| formula | symmetry | case | theory | remark | result |
|---|---|---|---|---|---|
| freestanding ZrO2 membrane with (011) faces and 6 cation layers, derived from the polar oIII polymorph (Pca2_1) | - | polarization along the c axis, (1×2) surface cell, 1 O²⁻ added to the positive side and 1 removed from the negative side per 76 Å² | HSE06 on r²SCAN+rVV10 geometries | not checked against measurements; the bare film is only metastable | energy change ΔE on adding charges to the faces of the bare film, per pair (negative if exothermic) -1.862 eV; Δ(E_vac − E_VBM) relative to the bare film (bulk VBM, mean of the two faces) -0.30 eV |
| gaseous Sb(NH2)2 | - | name: diamidoantimony | G0W0@ωB97X-D3(BJ)//ωB97X-D3(BJ) | not checked against measurements | ionization energy of occupied level 13, counted from the highest, degenerate levels grouped 25.9 eV; ionization energy of occupied level 14, counted from the highest, degenerate levels grouped 26.5 eV |
| ferroelectric Pca2_1 HfO2(001) film sandwiched between Mo(110) electrodes under short-circuit conditions | - | 8 cation planes thick, bcc Mo strained to fit the film, abrupt single-domain model, polarization counted from cubic fluorite, with 1/2 H added for each outermost cation at its top interface, polarized toward the top interface | TASK on r²SCAN+rVV10 geometries | the same calculation in HSE06 missed its lab check | electron injection barrier at the electrode from which the polarization points away 2.40 eV; n-type Schottky barrier with polarisation pointing towards the interface 2.73 eV; E_F − E_V at the interface that the polarisation points away from 3.45 eV; Schottky barrier for holes Φ_Bp (P toward the contact) 3.12 eV |
| layered hexagonal (held flat) Zn0.67Mg0.33O with uncompensated vacancies on 4.17% of the O sites | - | cell and ions relaxed to zero stress, single Zn32Mg16O46 SQS cell | r²SCAN+rVV10 | the same calculation in HSE06 missed its lab check | computed band gap (counting any defect levels) 1.6 eV |
| p(2×2)-O/Ir(111) (0.25 ML, fcc hollow) | - | surface Ir atom (bonded to 9 Ir, and to Cl of the adsorbate; 1.2 Å below the adsorbate-free surface's top heavy atom; one of 2 alike) beside reacted NbCl5 (split into Cl4Nb (on Ir and O) and Cl (on Ir)), surface concentration Γ = 0.98 nm⁻² | r²SCAN+rVV10 | other products may be lower | d_min(Ir–Ir) 2.67 Å; maximum Ir–Ir bond length 2.76 Å; iridium–chlorine bond distance to the adsorbate 2.29 Å |
| bare Pt(111) surface | - | C atom (in C2H5; bonded to 2 H and C, and to Pt of the surface) of the adsorbed product of the step ZnEt2 → ZnEt* + Et*, surface concentration Γ = 0.94 nm⁻² | r²SCAN ΔSCF on r²SCAN+rVV10 geometries | its lab check passed, but had no case like this; the program warned about the relaxation's electronic state; the product may have lower forms | BE(C 1s) relative to the Fermi edge with single-line experimental calibration 283.13 eV |
| amorphous GaZnO_x (Ga/Zn = 2/1) | - | Ga atom (bonded to 4 O; 3.49 Å from the defect) at an O vacancy (charge +2; the missing O was bonded to 2 Ga and 1 Zn; nearest metals Ga at 1.9 Å, Ga at 2.2 Å, Zn at 2.5 Å, Ga at 3.4 Å and Ga at 3.5 Å) | LAK on r²SCAN geometries | such values missed their lab check; a learned potential made the glass | C_Q(⁷¹Ga) -11.8 MHz |
| amorphous InGaO_x (In/Ga = 1/5) | - | O atom (bonded to 4 Ga; 2.43 Å from the defect) at an O vacancy (charge +2; the missing O was bonded to 1 In and 2 Ga; nearest metals Ga at 2.2 Å, Ga at 2.4 Å, Ga at 2.8 Å, Ga at 2.8 Å and In at 2.9 Å) | HSE06 on r²SCAN geometries | such values missed their lab check; a learned potential made the glass | ¹⁷O QCC (C_Q) 3.57 MHz |
| gas-phase formation of Ga(C2H5)(NH2)2 and C2H6 from Ga(C2H5)2(NH2) and NH3 by protonolysis | - | - | transition-state theory with Eckart tunneling on ωB97M-V//ωB97X-D3(BJ) | this method missed its lab check on rates | log10 of the fraction of collisions leading to reaction at 100 °C (high-pressure limit) -16.3; log10 of the fraction of collisions leading to reaction at 200 °C (high-pressure limit) -13.9; log10 of the fraction of collisions leading to reaction at 300 °C (high-pressure limit) -12.2; log10 of the fraction of collisions leading to reaction at 400 °C (high-pressure limit) -10.9 |
| monoclinic hafnium(IV) oxide | - | Ta-In pair (Ta(Hf)–In(Hf)), charge state 0 | DFT-r2SCAN | such values missed their lab check | initial-state chemical shift of the oxygen 1s binding energy for one atom 1.2 Å from the centre of the defect, referenced to the perfect lattice 0.21 eV; initial-state chemical shift of the oxygen 1s binding energy for one atom 1.3 Å from the centre of the defect, referenced to the perfect lattice 0.25 eV; initial-state chemical shift of the oxygen 1s binding energy for one atom 2.4 Å from the centre of the defect, referenced to the perfect lattice 0.56 eV; initial-state O 1s core-level binding-energy shift relative to the perfect crystal (single atom 2.6 Å from the defect center, lower value of the 2 inequivalent sites at that distance) -0.24 eV; initial-state O 1s core-level binding energy shift relative to the pristine crystal for an atom 2.6 Å from the defect center (higher value of 2 inequivalent site types at that distance) 0.10 eV; initial-state chemical shift of the oxygen 1s binding energy for one atom 2.7 Å from the centre of the defect, referenced to the perfect lattice -0.08 eV |
| ordered Hf0.5Zr0.5O2 | Pc | Sr-Si pair (Sr(Hf)–Si(Hf)), polar orthorhombic phase, Hf and Zr in alternate (001) planes, charge -1, spin 1/2, about C1 symmetry, nucleus: Sr with 8 O at 2.35 to 2.93 Å, part of the defect, 4.54 Å from the atom with the most spin | DD-PBE0 on HSE06 geometries | this charge is never the stable one; the isotropic part lacks core polarization | isotropic hyperfine interaction constant A_iso for ⁸⁷Sr -4.60 MHz; b(⁸⁷Sr) (hyperfine convention A∥ = a + 2b) -1.31 MHz |
| zinc blende Si0.5Ge0.5 | F-43m | vacancy-Sn pair (V(Si)–Sn(Ge)), an ordered alloy, charge +1, spin 1/2, about Cs symmetry, nucleus: Si with 4 Ge at 2.39 to 2.42 Å, 6.01 Å from the atom with the most spin, mean of 2 alike | r²SCAN on HSE06 geometries | sensitive to the k-mesh | local spin population from Voronoi analysis 0.020 electrons |
| sinoite (disilicon dinitride oxide) | - | C-B pair (C(N)–B(Si)), charge state 0 | DFT-r2SCAN | - | Bader charge of one O atom 1.8 Å from the defect center -1.51 e; mean Bader charge per atom for 2 N atoms lying 2.0 Å from the defect center -2.24 e; mean Bader charge per atom for 2 Si atoms lying 2.4 Å from the defect center 3.06 e; Bader charge of one Si atom 2.9 Å from the defect center 3.12 e; mean Bader charge per atom for 2 N atoms lying 3.0 Å from the defect center -2.27 e; Bader charge of one Si atom 3.0 Å from the defect center 3.12 e |
| SiF3-OSiH3 cluster model of SiO2 at the fourth transition state of its aqueous Si-O bond cleavage by HF | - | 4 further explicit waters, etchant at 1 mol/L, associative path; at this point: Si-O breaks | B3LYP-D4/C-PCM | - | silicon–oxygen separation along the bond to the leaving group 3.201 Å; imaginary frequency magnitude 62 cm-1 |
| reaction Ru(EtCp)2* → Ru(cyclo[C(CH2CH3)CCHCHCH])(EtCp)* + H* on Ru(10-15) precovered with 5.9 O per nm² | - | 1.69 nm² of surface per periodic cell | harmonic transition-state theory on RPBE//rev-vdW-DF2 | the layer rearranges into a higher form than its reference, and a lower one may exist; an adsorbate's ring lies on the surface, and has nearly left its metal; an adsorbed state may be short-lived; the search may have missed a lower arrangement of the layer; may be too fast, as any rise to the separated fragments isn't counted; the reactant is unbound in this method, so this means little | decadic logarithm of the forward rate coefficient in s⁻¹ at 200 °C 7.9; decadic logarithm of the forward rate coefficient in s⁻¹ at 300 °C 8.9; decadic logarithm of the forward rate coefficient in s⁻¹ at 400 °C 9.6 |
| alpha-aluminum(III) oxide | - | Au in an interstitial position (Au(i)), charge 0, spin 1/2, about C1 symmetry, nucleus: Al with 5 O at 1.77 to 1.99 Å, 2.41 Å from the atom with the most spin | DFT-HSE06 | this charge is never the stable one; the sign means little, as η is near 1 | ²⁷Al quadrupolar coupling constant 5.78 MHz; η_Q 0.93 |
| β-gallium sesquioxide | - | vacancy-Mg pair (V(Ga)–Mg(Ga)), at Ga sites with 4 O neighbors (average 1.84 Å) and 6 O neighbors (average 2.00 Å), spin moment 2 μB in the -2 charge state and 1 μB in the -3 charge state, with the -3 charge state in a metastable structure | DFT-r2SCAN | the pair isn't bound at some charges; its two charges lie on unlike sites; such barriers missed their lab check, and real ones can be far lower | classical electron trapping barrier from configuration-coordinate potential energy curves, defect charge -2 before capture 0.03 eV; Marcus-theory energy barrier to electron capture, initial charge -2 0.02 eV |
| thermal MoSi2 ALD on Si-terminated hexagonal MoSi2(10-11) using a MoI4/SiH4 pulse sequence | - | doses: 10 Pa for 2 s then 100 Pa for 10 s, with 5 s purges | a mean-field microkinetic model on rev-vdW-DF2 (worse than guessing on published processes) | this model missed its lab check; growth from the precursor alone may be false; whether it grows is reversed if a metal atom can join or leave the film with one halogen; saturation is unsure, as dense layers rebuild the surface; unlimited, CVD-like growth from an endless supply of gas, with solid MoI2 favoured | net number of Mo atoms deposited per unit area per cycle at 300 °C 660 atoms/nm²; net number of Si atoms deposited per unit area per cycle at 300 °C 1300 atoms/nm² |
| clean titanium (0001) surface | - | ordered monolayer of the amine C8H19N (R-NH2 → RNH2*, R = octyl), 3.85 molecules/nm², 2 per cell | BEEF-vdW on rev-vdW-DF2 geometries | not checked against measurements; r2SCAN+rVV10's magnetism here may be an artefact | bare-substrate work function 4.53 eV |
| amorphous InZnO_x (In/Zn = 1/1) | - | O atom (bonded to 2 In and 2 Zn; 2.97 Å from the defect) at interstitial H (charge -1; as H on metal; nearest metals Zn at 1.6 Å, Zn at 1.6 Å, In at 2.9 Å, In at 2.9 Å and In at 3.2 Å) | DFT-r2SCAN | such values missed their lab check; a learned potential made the glass; usually not the lowest form at this charge; includes a lasting rearrangement of the glass | ¹⁷O QCC (C_Q) -3.94 MHz; asymmetry parameter η of the electric field gradient tensor 0.24 |
| wet-etch step in which aqueous OH⁻ breaks the Si-O bond of the SiO2 cluster model SiF3-OSiH3 | - | 2 additional explicit waters, etchant concentration 1 mol/L, associative mechanism, alternative to the lowest-energy path located | DLPNO-CCSD(T)/CBS//B3LYP-D4 plus ωB97M-V/SMD solvation | this method missed its lab check; rough, as a constrained structure stands in for a saddle | ΔG‡ at 25 °C (maximum rise in G from the reactants or any prior minimum) 78.9 kJ mol⁻¹ |
| gas-phase ligand exchange Hf(N(CH3)2)3Cp + SiH2Cl2 → Hf(N(CH3)2)2CpCl + SiH2ClN(CH3)2 | - | - | PW6B95-D3(BJ)//ωB97X-D3(BJ) | not checked against measurements | H(TS) − H(separated reactants) at 298 K on the singlet (S = 0) surface -15.9 kJ mol⁻¹ |
| OsAl | Pm-3m | free-standing [110] NW (diameter 0.8 nm), modeled as a periodic Al8Os8 cell of 16 atoms | DFT-r2SCAN | partly reconstructed from the ideal cut; magnetic here, unlike the bulk, perhaps spuriously; functionals differ widely on its moments; its moments gain little, and may vanish with more k-points | N(E_F) 0.447 states/(eV atom) |
| reaction CN* → C* + N* on Al/Co-terminated CoAl(110) precovered with 4.4 N per nm² | - | 0.91 nm² of surface per periodic cell | rev-vdW-DF2 | the surface itself rearranges | d_TS(C-N), breaking bond 1.79 Å; absolute value of the transition-state imaginary frequency, frozen slab 422 cm-1; net Bader charge of the adsorbate at the transition state -2.26 e; ZPE correction to the forward barrier -0.06 eV |